DFT (r2SCAN) run on TaNb5N6 (space group Pmm2), +2% uniaxial strain along [100] finished: calculated band gap Eg = 0.0 eV
HSE06@PBE run on InAlO3 (space group R32), +0.75% uniaxial strain along [1-100] finished: calculated band gap Eg = 4.1 eV
DFT (PBE) run on ZrSnHf2Si2O12 (space group C2), under uniaxial strain of -2% in the [010] direction (remark: doubtful) finished: hole conductivity effective mass (directional harmonic mean) = 3.065 m_0
PBE+U run on GdZr2F11 (space group Ibam) finished: V/N = 15 Å³ per atom
DFT (PBEsol) run on IrPdNi2Si2Ge2 (space group Pm), +1.5% biaxial strain parallel to (001) finished: V/N = 14 Å³ per atom
DFT (PBEsol) run on Ni2CuSn (space group F-43m), under 6 GPa pressure finished: mean density of states in a window of roughly ±0.2 eV centred on EF = 0.523 states/eV per atom, mean Fermi velocity ⟨vF⟩ = 6.459 10⁵ m/s
DFT (LDA) run on Cd3Al2SiO8 (space group Cm) finished: mass density = 5.926 g/cc, nearest-neighbor distance averaged over all atoms = 1.894 Å, unit-cell edge length a = 17.73 Å, unit-cell edge length b = 3.065 Å, unit-cell parameter c = 5.708 Å, cell angle beta (conventional cell) = 98.45 degrees
PBEsol+D3(BJ) run on magnesium sulfide (space group P3m1), +1% biaxial strain parallel to (0001) finished: E_strain = 1.293 meV atom⁻¹, average in-plane normal stress (+ tensile, − compressive) = 0.918 GPa